Simulation summary

Task: estimate the ωB97M-V//ωB97X-D3(BJ) result for gaseous Zr(MeCp)(OMe) (name: methoxo(methylcyclopentadienyl)zirconium) (remark: a ground state's spin is unsure).
Answer: Zr 5s weight in the excess-electron MO of the relaxed anion 56 %, Zr 4d weight in the excess-electron MO of the relaxed anion 32 %, added-electron orbital character not attributable to occupied free-atom shells (geometry-optimized anion) 9 % and excess-electron orbital RMS radius (optimised anion) 2.7 Å

Task: estimate the ωB97M-V//ωB97X-D3(BJ) result for gaseous ZrMeCl (name: chloro(methyl)zirconium).
Answer: Zr 5s weight in the excess-electron MO of the relaxed anion 60 %, Zr 4d weight in the excess-electron MO of the relaxed anion 31 %, added-electron orbital character not attributable to occupied free-atom shells (geometry-optimized anion) 7 % and excess-electron orbital RMS radius (optimised anion) 2.4 Å